First-principles data

r²SCAN+rVV10 run on CoIn2Se4 in I-42m finished: occupied Se 4p band center relative to the valence band maximum = -2.39 eV
r2SCAN meta-GGA run on Sr3Mg7Ag2 in R-3m finished: elastic stiffness constant C11 = 52.0 GPa, elastic stiffness constant C12 = 17.8 GPa, elastic stiffness constant C13 = 23.4 GPa, elastic stiffness constant C33 = 58.4 GPa, elastic stiffness constant C44 = 17.7 GPa, elastic stiffness constant C14 = 1.9 GPa